Calculated properties

At the r²SCAN level, La2NiAu3Al4 [P-4m2] shows a hyperbolic window width of 0.00 eV and a mean imaginary part of the interband dielectric function from 800 to 2500 nm of 32. At the r2SCAN+rVV10 shifted to the HSE06 gap level, RbZnScCl6 [P-31c] shows a n⊥c (λ = 589 nm) of 1.74 and a refractive index n in the crystallographic c direction at λ = 589 nm of 1.71.